At the DFT-r2SCAN level, the (111) facet of ScRh$_4$In$_3$ (space group Im$\bar{3}$m, #229) shows a surface energy σ of 1.72 J/m^2. According to DFT-r2SCAN, CaLa$_2$Sb$_2$ (space group P4/mbm, #127) has a modulus of rigidity of 34 GPa and a tensile modulus of 84 GPa.